RhCo2 (#164) | PW91 | magnetic moment: 1.3 μ_B/atom
HfRuTi2O8 (#3), lattice parameters set to HfZrTi2O8 values | GGA-PBEsol | magnetic moment: 0.2 μ_B/atom